Calculated properties

DFT-r2SCAN run on interstitial B atom at the coincidence interface formed by the Al3Sc(111) and Ru(0001) surfaces, one impurity atom per 0.87 nm² at the lowest-energy interstitial site, commensurate at 3:13 surface unit cells, relative rotation 16.1°, Ru slab under 2.7% and 2.7% strain (remark: not checked against measurements; an idealized interface, with no sites tried inside the Ru) finished: ΔE_seg (bulk interstitial reference in Al3Sc, negative = segregation favored) = -1.38 eV
DFT-r2SCAN run on interstitial N at the Σ11 (113)[1-10] symmetric tilt grain boundary in L12 Al3Sc, solute in its most stable interstitial site, area per solute 1.11 nm² (remark: not checked against measurements) finished: ΔE_seg (bulk interstitial reference in Al3Sc, negative = segregation favored) = -0.69 eV
RPBE run on F interstitial at the coincidence-site-lattice interface between Al3Sc(111) and O-terminated α-SiO2(0001) (quartz), 1 solute per 0.87 nm², 3:4 surface unit cell match, twist angle 30°, SiO2 strain 1.7% and 1.7% (remark: not checked against measurements; an idealized interface, with no sites tried inside the SiO2; the partner has distorted; a lower structure may exist) finished: ΔE_seg for the preferred segregation site, vs an interstitial site in bulk Al3Sc (<0 = bound) = -3.32 eV
RPBE+D4 run on interstitial N at the coincidence interface of Al3Sc(111) with two sheets of graphene, one solute atom per 0.87 nm², matched at 3:16 surface cells, rotated by 30°, graphene strained by 1.8% and 1.8% (remark: not checked against measurements; an idealized interface, with no sites tried inside the graphene) finished: ΔE_seg for the preferred segregation site, vs an interstitial site in bulk Al3Sc (<0 = bound) = -0.60 eV
DFT-PBEsol run on interstitial O at the Al3Sc(111)/N-terminated TiN(111) coincidence interface, 1 solute per 0.87 nm², 1:4 surface unit cell match, twist angle 0°, TiN strain -3.4% and -3.4% (remark: not checked against measurements; an idealized interface, with no sites tried inside the TiN) finished: ΔE_seg for the preferred segregation site, vs an interstitial site in bulk Al3Sc (<0 = bound) = -0.92 eV
DFT-r2SCAN run on interstitial N at the metastable form of the coincidence interface of Al3Sc(111) with N-terminated wurtzite AlN(000-1), ground-state interstitial site, one solute per 1.16 nm² of interface, 4:13 surface-cell match, rotation angle 13.9°, AlN under 3.2% and 3.2% in-plane strain (remark: not checked against measurements; an idealized interface, with no sites tried inside the AlN; the clean interface may be only metastable) finished: ΔE_seg (bulk interstitial reference in Al3Sc, negative = segregation favored) = -2.01 eV
RPBE run on interstitial F at the coincidence interface of Al3Sc(111) with Ta-terminated WC-type TaN(0001), 1 solute per 0.87 nm², 1:4 surface unit cell match, twist angle 0°, TaN strain -1.6% and -1.6% (remark: not checked against measurements; an idealized interface, with no sites tried inside the TaN) finished: ΔE_seg for the preferred segregation site, vs an interstitial site in bulk Al3Sc (<0 = bound) = -0.25 eV